Computed values

At the GGA-PBE level, Al1 Au1 Lu1 (F-43m) shows a heat of formation of -0.59 eV/atom.
At the r2SCAN+rVV10 level, Cr1 Nb1 Si1 (P-62m) (remark: doubtful: it includes the strain energy of another functional's geometry) shows a heat of formation of -0.46 eV/atom.
At the WC level, Pb1 Sn1 Ta6 (Pm-3) (remark: doubtful: it includes the strain energy of another functional's geometry) shows a heat of formation of 0.08 eV/atom.
According to DFT-LDA, Se2 Te2 V1 W1 (P-6m2) (remark: doubtful: it includes the strain energy of another functional's geometry) has a heat of formation of -0.38 eV/atom.